DFT results

LAK run on beryllium copper sulfide (BeCuS₂) (P4̄m2, #115) (remark: doubtful: it includes the strain energy of another functional's geometry) finished: ΔE_mix vs. F4̄3m BeS and F4̄3m CuS = 60.05 meV per atom
MACE-MPA-0 (machine-learned potential) run on beryllium copper sulfide (BeCu₃S₄) (P4̄3m, #215) finished: ΔE_mix vs. F4̄3m BeS and F4̄3m CuS = 43.38 meV per atom